Bi1 Sb1 Sr2 Zn1 [#36]
functional: PET-OMat-S (machine-learned potential)
bulk modulus: 30 GPa

Bi2 O1 Te2 [#12]
functional: HSE06+D3(BJ)
bulk modulus: 35 GPa